First-principles data

Crystal, Symmetry, Functional, DOS near EF (about ±0.4 eV) [states/eV per atom]
orthorhombic Ca₃P₄Pd₄Sr, Pmm2, HISS, 0.318